DFT results

r2SCAN for the defects, against the other code's G0W0 band edges predicts that monoclinic Mg₂Te₃O₈ (#15) has a Fermi-level limit for hole doping measured upward from the one-shot GW valence band top of 1.79 eV and an n-type doping limit below the G0W0 CBM of 1.40 eV.

DFT (r2SCAN) gives Sc4HgS2 (Cmcm) a shear elastic modulus of 46 GPa and a tensile modulus of 119 GPa.

DFT (PBEsol) gives Sc4HfN5 (Immm) a net magnetization of 0.00 μ_B/atom.

r2SCAN+U predicts that orthorhombic MgNiGeO₄ (#74) has a shear elastic modulus of 100 GPa and a tensile modulus of 256 GPa.

r2SCAN+U gives monoclinic Na₃Cu₂FeO₆ (#12) a mass density of 4.70 g cm⁻³ and a ΔE vs. competing phases of 30 meV per atom.

DFT (r2SCAN) gives inverse perovskite Nd₃InN (remark: 4f moments left out) a net magnetization of 0.00 μ_B/atom.

DFT (r2SCAN) gives the (401̄) face of ε-Ag₂V₄O₁₁ a surface formation energy of 0.40 J/m2.

r2SCAN+rVV10 predicts that monoclinic BaMn₂O₄ (#11) has a ΔEf of -2.46 eV/atom.